Calculated properties

## scheelite-type barium molybdate
r2SCAN meta-GGA results
energy of formation: -2.80 eV/atom
experiment: formation enthalpy -368.5 kcal/mol (298 K)

## GeO8Sc4 in C2/m, No. 12
HSE06 hybrid DFT results
calculated widest gap near the Fermi level: 5.204 eV
calculated gap between filled and empty levels: 5.204 eV

## Al4SnY in F-43m, No. 216, neutral vacancy on the Sn sublattice, 48-atom cell
r²SCAN+SOC results
density of states within about 0.4 eV of the Fermi level: 0.565 states/eV per atom

## EuPPd in P6_3/mmc, No. 194, (11-20) slab, 4.1 Å film
DFT (PBEsol) results
surface energy: 1.36 J/m2

## Cs2PdAuO4 in Amm2
BLYP results
remark: doubtful: it includes the strain energy of another functional's geometry
energy of formation: -0.95 eV/atom

## ordered Ta0.5Nb0.5W0.5Mo1.5 in P2_1/m, No. 11
vdW-DF2 results
remark: doubtful: it includes the strain energy of another functional's geometry
energy of formation: -0.03 eV/atom

## MgPb3S4 in C2/m, Ag substituting for Mg, 1 in 6
r2SCAN meta-GGA results
substitution energy: 3.19 eV

## PuRh3 in Pm-3m, No. 221, (111) slab, 6.8 Å film
SCAN+rVV10 results
remark: doubtful: it includes the strain energy of another functional's geometry
surface energy: 2.34 J/m2

## Hf2PSe2 in R-3m, No. 166, freestanding sheet, 1 layer
OFR2 results
remark: doubtful: it includes the strain energy of another functional's geometry
energy of formation: -1.39 eV/atom

## foordite Nb2O6Sn
HSE06 hybrid DFT results
energy of formation: -2.43 eV/atom

## CGe7 in Pmm2, No. 25
TASK results
density of states within about 0.4 eV of the Fermi level: 0.044 states/eV per atom

## LiHg2TlS4 in I-42m, Au substituting for Hg, 1 in 8
DD-r²SCANH results
remark: doubtful
calculated widest gap near the Fermi level: 0.508 eV
net spin moment of the cell: 1 μB

## HfO6SnZn2 in P2_1/c, No. 14
r2SCAN meta-GGA results
remark: doubtful: the cell and its end members may not have kept one structure
energy of mixing from ZnHfO3 and ZnSnO3 in the Pnma structure: 0.303 meV/atom

## CoFe7SnTa3 in R3m, No. 160
DFT (PBEsol) results
volume: 12.7 Å³/atom

## In3Pt2 in P-3m1, No. 164, Ir atom occupying a Pt lattice site, 1 in 12
DFT (PBEsol) results
density of states within about 0.4 eV of the Fermi level: 0.250 states/eV per atom

## ordered Sn0.5Ge0.5SSe in P2_1/m, No. 11, freestanding sheet, 1 layer
rev-vdW-DF2 results
remark: doubtful: it includes the strain energy of another functional's geometry
energy of formation: -0.18 eV/atom

## ZrTaN3 in Pnma, (001) surface, 12.0 Å film
HISS+SOC results
electron affinity: 4.57 eV

## Se3Tl2Zr in P2_1/m, No. 11, neutral vacancy on the Zr sublattice, 24-atom cell
r2SCAN meta-GGA results
calculated gap between filled and empty levels: 0.139 eV

## CrMgS4Sc in Imma, No. 74, Ti atom occupying a Sc lattice site, 1 in 4
HISS results
calculated gap between filled and empty levels: 2.616 eV
net spin moment of the cell: 13 μB
largest spin moment on one atom: 3.010 μB

## Ni4PdPt3Sn8 in I4mm, No. 107
PET-OMat-S (machine-learned potential) results
energy of formation: -0.23 eV/atom

## MgS3Sr2 in P-3m1, No. 164
r2SCAN meta-GGA results
calculated widest gap near the Fermi level: 2.929 eV
calculated gap between filled and empty levels: 2.929 eV

## MnNa2Se4Sn in P-4, No. 81, neutral interstitial Cu, 32-atom cell, from the pure elements
DFT (PBEsol) results
defect formation energy: 0.74 eV

## dititanium carbide in Fd-3m, No. 227
AM05 results
density of states within about 0.4 eV of the Fermi level: 0.521 states/eV per atom

## scandium sesquisulfide, Bi atom occupying a S lattice site (3-fold site) in a sheet, 1 in 21
HSEsol results
remark: doubtful
ionization energy: 5.85 eV